Within OFR2, AgAlZr in P-62m, no. 189 is found to have an enthalpy of formation of -0.27 eV atom⁻¹.
Within DFT-PBEsol, CrRb3S4 in I-43m, no. 217 is found to have an enthalpy of formation of -0.92 eV atom⁻¹.
Within SevenNet-l3i5 (machine-learned potential), Sr2Pt3ZnGe4 in P-4m2 is found to have an enthalpy of formation of -0.72 eV atom⁻¹.
Within DFT-PBEsol, Si4Ta2TiZr in Pm, no. 6 is found to have an enthalpy of formation of -0.71 eV atom⁻¹.
As2CaCu6 in P4/mmm, no. 123 was studied in DFT-r2SCAN, where its enthalpy of formation equals -0.29 eV atom⁻¹.
Within r2SCAN+SOC, B2N3Sb in P6_3/m, no. 176 (remark: doubtful: it includes the strain energy of another functional's geometry) is found to have an enthalpy of formation of -0.15 eV atom⁻¹.
InNi2U2 in P4/mbm, no. 127 was studied in MACE-MPA-0 (machine-learned potential), where its enthalpy of formation equals -0.09 eV atom⁻¹.
Within rMS-RPBEl, Nb3Se8Ti in P-3m1, no. 164 (remark: doubtful: it includes the strain energy of another functional's geometry) is found to have an enthalpy of formation of -0.81 eV atom⁻¹.
La3N3P2Zn2 in I4/mmm, no. 139 was studied in DFT-HSE06, where its enthalpy of formation equals -0.86 eV atom⁻¹.
InPd2Ti in P4/mmm, no. 123 was studied in r2SCAN+SOC, where its enthalpy of formation equals -0.60 eV atom⁻¹.
CuPdSn6 in R-3, no. 148 was studied in MACE-MPA-0 (machine-learned potential), where its enthalpy of formation equals -0.07 eV atom⁻¹.
Within mBEEF, Al7Ba2Ir2Tl in P2/m, no. 10 (remark: doubtful: it includes the strain energy of another functional's geometry) is found to have an enthalpy of formation of -0.47 eV atom⁻¹.
RhScSn in Pnma, no. 62 was studied in DFT-r2SCAN, where its enthalpy of formation equals -0.86 eV atom⁻¹.
Within RPA@r2SCAN, Nb3Ta4W in P4/mmm, no. 123 is found to have an enthalpy of formation of 0.00 eV atom⁻¹.
BaN3Ru in Pmc2_1, no. 26 was studied in vdW-DF-cx, where its enthalpy of formation equals -0.53 eV atom⁻¹.
AlB2N2As in P3m1 was studied in DFT-HSE06 (remark: doubtful: it includes the strain energy of another functional's geometry), where its enthalpy of formation equals -0.42 eV atom⁻¹.
Ge5Si in P2_1/m, no. 11 was studied in DFT-PBEsol, where its enthalpy of formation equals 0.01 eV atom⁻¹.
Within DFT-PBEsol, CdMgY6Zn4 in P4/mmm, no. 123 is found to have an enthalpy of formation of -0.32 eV atom⁻¹.
Within r2SCAN+rVV10, C5FeSe5 in C2/c, no. 15 is found to have an enthalpy of formation of 1.01 eV atom⁻¹.
Within DFT-PBEsol, C4H7I2NTe2 in Cc, no. 9 is found to have an enthalpy of formation of -0.06 eV atom⁻¹.
Within DFT-PBEsol, SrB2PbO6 in R-3 is found to have an enthalpy of formation of -2.24 eV atom⁻¹.
magnesium indium selenide (MgIn2Se4) in P-42m, no. 111 was studied in rev-vdW-DF2, where its enthalpy of formation equals -0.73 eV atom⁻¹.
Within DFT-PBEsol, Cu2HgS3SeSi in Cm, no. 8 is found to have an enthalpy of formation of -0.40 eV atom⁻¹.
Within DFT-PBEsol, BaMoPO6 in P-31c is found to have an enthalpy of formation of -2.36 eV atom⁻¹.
Within DFT-r2SCAN, ClF2NaSn in P2_1/m, no. 11 is found to have an enthalpy of formation of -2.29 eV atom⁻¹.
CuRuTi2 in P4/mmm, no. 123 was studied in PET-OMat-S (machine-learned potential), where its enthalpy of formation equals -0.40 eV atom⁻¹.
Within MACE-MPA-0 (machine-learned potential), MgPbSe4Sn2 in P2/m, no. 10 is found to have an enthalpy of formation of -0.62 eV atom⁻¹.
Co2GeSiSr in I4mm, no. 107 was studied in DFT-PBEsol, where its enthalpy of formation equals -0.53 eV atom⁻¹.
CoFe5Mn2 in P4mm, no. 99 was studied in MACE-MPA-0 (machine-learned potential), where its enthalpy of formation equals 0.04 eV atom⁻¹.
CuGa2InLa in Imm2, no. 44 was studied in DFT-r2SCAN, where its enthalpy of formation equals -0.56 eV atom⁻¹.
Within DFT-r2SCAN, CaCuOSe in P4/nmm, no. 129 is found to have an enthalpy of formation of -1.27 eV atom⁻¹.
Hf6MnAs2 in P-62m was studied in DFT-PBEsol, where its enthalpy of formation equals -0.64 eV atom⁻¹.